First-principles data

We ran HSE on CrGeS3 [P21/m] and found that its computed E_gap is 0.43 eV.